Computed values

[HSE06] Ba2SnTe5 (Pnma) (remark: or more): largest eigenvalue of the HSE06 hole effective mass tensor = 50 mₑ